Simulation summary

| formula | space group | system | method | result |
|---|---|---|---|---|
| NaFeSnO4 | P21/c | - | r2SCAN+U | mass per unit volume 5.52 g/cm^3; energy above the convex hull of competing phases 6 meV/atom |
| Sr$_{5}$Rh$_{6}$O$_{18}$ (strontium rhodium oxide) | Im$\bar{3}$, no. 204 | (110) surface plane | r²SCAN | surface energy σ 0.81 J/m2 |
| Ge$_{3}$SbTe$_{6}$ | P2$_{1}$/m, no. 11 | - | r2SCAN+rVV10 | formation energy 0.02 eV/atom |
| Ca3Cu4Zn4 | Immm | spin-orbit: if heavy | isotropic Eliashberg theory in r2SCAN | isotropic Eliashberg T$_{c}$ (r2SCAN, SOC-corrected where applicable) 0.0 K |